## VIrSr2O6 in I4/m, No. 87, +3% biaxial strain in the (110) plane, other dimensions held
PBE results
E(ε) − E(0): 24.36 meV atom⁻¹
average of the two in-plane principal stresses (tension taken as positive): 10.27 GPa